{"compound": "mono-H-terminated Si(111), one H per top-layer Si", "system": "etch step (*Si)2Si(OH)2 + H2O2(g) → (*Si)Si(OH)3 + *Si(OH) (H2O2 breaking the Si-Si back bond; once the site has reacted with 1 H2O), 1.15 nm² cell", "method": "ωB97M-V//r2SCAN+rVV10", "remark": "not checked against measurements", "reaction energy relative to the separated reactants [eV]": -4.79}
{"compound": "O2/β-Si3N4(0001) adsorption system with site densities of 6.0 per nm² for NH2 and 6.0 per nm² for NH", "system": "coverage 0.67 per nm², intact", "method": "r2SCAN+rVV10", "remark": "not checked against measurements", "energy of adsorption, negative when adsorption is favorable [eV]": -0.13}
{"compound": "gaseous InCpMe2", "system": "name: (cyclopentadienyl)dimethylindium", "method": "ωB97M-V//ωB97X-D3(BJ)", "change in cation energy upon geometry optimization from the neutral structure [eV]": -0.56}
{"compound": "B1-phase AlN with Zn occupying 4.17% and Si occupying 4.17% of cation sites", "system": "stress-free, one quasi-random Al44Zn2Si2N48 cell", "method": "HSE06 on r2SCAN+rVV10 geometries", "remark": "not checked against measurements", "valence band edge relative to the wurtzite VBM, with levels aligned at the anions [eV]": 0.67, "lowest unoccupied level relative to that of the wurtzite phase, aligned at the anions [eV]": 0.66}
{"compound": "Ge", "system": "substitutional N, charge -1, no free-carrier scattering, 1e20 defects/cm³, 300 K, relaxation-time approximation", "method": "r2SCAN + T-matrix and Boltzmann transport", "remark": "this method missed its lab check on dopants that give free carriers; sensitive to a small gap between the defect's levels", "phonon frequency f_50 at 50% of the accumulated κ_ph [THz]": 1.3, "mean free path below which phonons carry 50% of the heat [nm]": 440}
{"compound": "aqueous [Zn(NH3)5]²⁺ ion", "system": "trigonal bipyramidal, singlet", "method": "ωB97M-V/SMD//B3LYP-D4 with 12 explicit outer waters", "total IAO charge on the outer water molecules [e]": 0.14}
{"compound": "gas-phase dissociative electron attachment e⁻ + MoO(Me-amd) → Mo(Me-amd)⁻ + O", "system": "Me-amd: N,N'-dimethylacetamidinato", "method": "PBE0-D3(BJ)//ωB97X-D3(BJ)", "remark": "not checked against measurements; a ground state's spin is unsure", "thermochemical reaction threshold ΔE(0 K) [eV]": 6.52}
{"compound": "F_O in amorphous In-Ga-Zn-O (In:Ga:Zn = 5:1:6)", "system": "at an O site originally bonded to In at 1.99 Å, In at 2.19 Å, In at 2.20 Å, In at 2.24 Å", "method": "HISS", "remark": "a learned potential made the glass; not checked against measurements; one site in one model", "charge-state transition level (+/−) under the CBM [eV]": -0.25}
{"compound": "hexagonal La2O3", "space_group": "P-3m1", "system": "Rh on La's site", "method": "HSE06", "remark": "a charge may not be stable; the carriers may be the host's own; a further charge may be stable", "maximum stable charge state, q_max [e]": 6}
{"compound": "low-density a-InGaZnO4 model with ρ = 5.53 g·cm⁻³", "system": "O atom (neighbours Ga at 1.96 Å (which has 5 O), Zn at 1.96 Å (4 O), In at 2.17 Å (5 O), In at 2.22 Å (5 O); 2.54 Å from the defect) at interstitial H (charge -1; as H on metal; nearest metals In at 1.9 Å, In at 2.0 Å, Zn at 2.2 Å, Ga at 3.2 Å and Zn at 3.3 Å)", "method": "r²SCAN", "remark": "not checked against measurements; a learned potential made the glass; usually not the lowest form at this charge; without the cell's charged background, about 0.2 eV higher per unit of positive charge; with the core hole its sign may differ", "O 1s BE shift (initial state only) vs. mean O BE of the defect-free film [eV]": -0.12, "initial-state contribution to the O 1s binding energy shift, referenced to the same atom with no defect present [eV]": -0.54}
{"compound": "aqueous hydrolysis of the Si–O bond in the Sn silicate model cluster Si(OH)3-OSn(OH)3 with the assistance of H3PO4", "system": "3 further explicit waters, etchant at 1 mol/L, associative path", "method": "LC-ωPBE-D3(BJ)/SMD//B3LYP-D4", "remark": "this method missed its lab check; includes the metal's uptake of water; the metal may hold too few waters; forms with a further bridge, which can be much lower, were left out", "ΔG(separated reactants → reactant complex) at 25 °C [kJ/mol]": -40.7, "free energy of the Si–O bond-forming transition state TS1 relative to the isolated reactants at 25 °C [kJ/mol]": 23.5, "ΔG of the first intermediate (adduct) vs. separated reactants at 25 °C [kJ/mol]": 11.9, "ΔG(separated reactants → TS2) at 25 °C (H transfer) [kJ/mol]": 15.6, "ΔG(separated reactants → adduct Int2) at 25 °C [kJ/mol]": 16.8, "free energy of adduct intermediate IM3 with respect to the isolated reactants at 25 °C [kJ/mol]": 0.6}
{"compound": "Co_6 cluster on the bare (0001) surface of θ-TaN with Ta as the outermost layer", "system": "lowest form found, unreacted with the surface", "method": "GGA-PBEsol", "remark": "the same calculation in r2SCAN+rVV10 missed its lab check; the program warned about an electronic state", "dissociation energy for loss of one atom as an isolated adatom [eV]": 0.45}
{"compound": "gas-phase dissociative electron attachment e⁻ + Al(SiMe3)Cl → Al(SiMe3)⁻ + Cl", "method": "r2SCAN-D4//ωB97X-D3(BJ)", "remark": "not checked against measurements", "thermochemical reaction threshold ΔE(0 K) [eV]": 3.56}
{"compound": "LuSi", "space_group": "Cmcm, no. 63", "system": "Si vacancy", "method": "RPBE", "remark": "the same calculation in r2SCAN missed its lab check on diffusion in compounds", "effective energy of formation of the defect at 300 °C, stoichiometric crystal [eV]": 1.85}
{"compound": "Mo(110) with 14.3 Cl atoms per nm² coadsorbed with a pre-existing (2×1) half monolayer of O in three-fold hollow sites", "system": "1.12 nm² cell", "method": "r2SCAN+rVV10", "remark": "a rebuilt layer, which a real surface needn't reach; from a provisional projection", "mean ICOHP of the intact back bonds to Mo, O before the modification (surface Mo bonded to 1 Cl of the added atoms) [eV]": -2.35, "mean ICOHP of the intact back bonds to Mo, O after the modification (surface Mo bonded to 1 Cl of the added atoms) [eV]": -2.29}
{"compound": "the gas-phase dissociative electron attachment e⁻ + GaH2(NEt2) → GaH2⁻ + NEt2", "method": "B2GP-PLYP-D3(BJ)//ωB97X-D3(BJ)", "remark": "not checked against measurements", "thermochemical reaction threshold ΔE(0 K) [eV]": 2.41}
{"compound": "Si-terminated (112) slab of tetragonal WSi2 with W substituted at one Si site 0.5 Å below the surface", "method": "rev-vdW-DF2", "remark": "this method missed its lab check on pure metals", "substitution energy of W for Si relative to bulk W and bulk Si [eV]": 2.09, "seg. energy (ref. like site at depth 4.4 Å, negative favors this site) [eV]": -0.20}
{"compound": "amorphous Ta2O5 with 4.7 OH/nm²", "system": "MoO2Cl2 adsorbed on a full inhibitor layer of ethanol (bound by EtOH + OH* → C2H5O* + H2O; 4.7 per nm²), less one molecule per cell,, 1.27 nm² cell, gas at 10 Pa", "method": "transition-state theory on ωB97M-V//r2SCAN+rVV10", "remark": "not checked against measurements; one patch of a glass that a learned potential made; the slab has a lower form; with estimated vibrations", "log₁₀ of the equilibrium fractional surface coverage of the undissociated molecule at 400 °C, reactions excluded": -6.1}
{"compound": "aqueous cleavage of the Ge-Ge bond of Ge(OGeH3)3-GeH3 (a cluster model of germanium under its native oxide) by OH⁻", "system": "3 further explicit waters, etchant at 1 mol/L, associative path", "method": "r2SCAN-D4/SMD//B3LYP-D4", "remark": "this method missed its lab check; ωB97M-V's barriers for Ge and SiGe are far above those from measured etch rates", "overall free-energy barrier ΔG‡ (25 °C, largest climb from the reactants or any earlier minimum) [kJ/mol]": 71.8, "log10 of the pseudo-first-order Eyring rate constant per bond in s⁻¹ at 25 °C and 1 mol/L etchant": 0.2}
{"compound": "reaction 3 MoH2Cp2(g) + 2 Si2Cl6(g) → Mo3Si(s) + 3 SiCl4(g) + 6 CpH(g)", "method": "CCSD(T) with measured sublimation enthalpies and rev-vdW-DF2's formation energy of the solid", "ΔH(298 K) of reaction [eV]": -1.89}
{"compound": "an isolated pair of neutral K and Re atoms", "system": "lowest electronic state found, relative to the separate atoms", "method": "scalar-relativistic MP2", "remark": "not checked against measurements", "interatomic potential energy U(r) at r = 0.45 Å [eV]": 2644.1, "interatomic potential energy U(r) at r = 0.5 Å [eV]": 1898.4, "interatomic potential energy U(r) at r = 0.6 Å [eV]": 1049.0, "interatomic potential energy U(r) at r = 0.7 Å [eV]": 615.6, "interatomic potential energy U(r) at r = 0.8 Å [eV]": 369.0, "interatomic potential energy U(r) at r = 0.9 Å [eV]": 226.0}
{"compound": "LaRhIn2", "space_group": "Cmcm, no. 63", "system": "r2SCAN structure, axes a < c < b", "method": "r²SCAN", "ballistic conductance per unit area across the (001) plane [×10¹⁵ S/m²]": 0.403, "ballistic conductance per unit area across the (100) plane [×10¹⁵ S/m²]": 0.344, "ballistic conductance per unit area across the (010) plane [×10¹⁵ S/m²]": 0.343, "ballistic conductance per unit area across the (110) plane [×10¹⁵ S/m²]": 0.357, "ballistic conductance per unit area across the (101) plane [×10¹⁵ S/m²]": 0.365, "ballistic conductance per unit area across the (011) plane [×10¹⁵ S/m²]": 0.401}
{"compound": "wurtzite Al0.75Sc0.25N containing 8.33 at.% yttrium relative to total cations", "system": "(0001) film at +2% biaxial strain, one quasi-random Al32Sc12Y4N48 cell", "method": "GGA-PBEsol", "remark": "not checked against measurements", "stiffened longitudinal acoustic velocity along c [km s⁻¹]": 8.12}
{"compound": "reaction Cu(hfac)(vtms)* → Cu(vtms)* + hfac* on Al-terminated θ-CuAl2(001) precovered with 5.5 CH3 per nm²", "system": "1.83 nm² cell, hfac: hexafluoroacetylacetonate, vtms: vinyltrimethylsilane, SiC5H12", "method": "r2SCAN+rVV10//rev-vdW-DF2", "remark": "the same calculation in rev-vdW-DF2 missed its lab check on clean surfaces' barriers; the surface itself rearranges; the layer rearranges into a higher form than its reference, and a lower one may exist", "transition-state energy relative to the gas-phase reactant [eV]": -2.35, "ΔΔE_TS (covered − clean, each vs. gas phase) [eV]": 0.96}